First-principles data

We ran DFT (PBEsol) on Bi2 Ir1 Sc4 (space group I4/mcm) and found that its ΔHf is -0.8 eV atom⁻¹. We ran PET-OMat-S (machine-learned potential) on Pb4 S2 Se1 Te1 (space group C2/m) and found that its ΔHf is -0.5 eV atom⁻¹. When Cu2SiSSe2 (space group Cmc21) is calculated with MS-PBEl (remark: doubtful: it includes the strain energy of another functional's geometry), the ΔHf is -0.2 eV atom⁻¹. When Hf5 N4 O6 Zr1 (space group Cm) is calculated with DFT-LDA (remark: doubtful: it includes the strain energy of another functional's geometry), the ΔHf is -3.1 eV atom⁻¹. We ran vdW-DF-cx on Ta5WSn2 (space group P-4m2) (remark: doubtful: it includes the strain energy of another functional's geometry) and found that its ΔHf is 0.0 eV atom⁻¹. We ran r2SCAN meta-GGA on Al2 Cu3 Pd4 (space group P3̄m1) and found that its ΔHf is -0.5 eV atom⁻¹. When Ni8 Ti1 (space group I4/mmm) is calculated with SOGGA (remark: doubtful: it includes the strain energy of another functional's geometry), the ΔHf is -0.2 eV atom⁻¹. We ran DFT (PBEsol) on Mg1 Pb2 S2 Se2 Sn1 (space group P2₁/m) and found that its ΔHf is -0.7 eV atom⁻¹.